DFT results

- alpha-quartz silicon dioxide, point defect Pb_Si, substitution level 1/9: HSE theoretical largest energy gap near the Fermi level 4.455 eV, theoretical highest occupied to lowest unoccupied eigenvalue gap 4.455 eV; vs observed: undoped SiO2 (quartz, P3121): band gap = 9.0 eV (approximate)